Calculated properties

Task: estimate the r²SCAN result for GeSi2C2Sn (Imm2) (at 3 GPa).
Answer: unit-cell parameter a 3.184 Å, cell parameter along the b axis 3.539 Å, cell parameter along the c axis 15.69 Å, density 5.100 g/cm3 and average nearest-neighbor distance ⟨dNN⟩ 2.008 Å

Task: estimate the GGA-PBEsol result for GeSi5N8 (I-4) (+0.8% biaxial strain in the (001) plane).
Answer: electron effective mass m* 0.62 m_0

Q: What does MACE-MPA-0 (machine-learned potential) give for Sr₂RuTiO₆ (I4/m)?
A: The frequency of the lowest Γ-point optical mode (negative values denote imaginary frequencies) is 15.31 cm⁻¹.

Task: estimate the GGA-PBEsol result for SrCaMn₂Bi₄ (P4mm) (uniaxially strained by +1.2% along [100]) (remark: not the ground state).
Answer: DOS spin polarization near EF -18.61 %, maximum atom-resolved spin moment 3.778 μ_B, ΔE vs. the undeformed cell 0.668 meV/atom and applied uniaxial stress (σ > 0 for tension) 0.666 GPa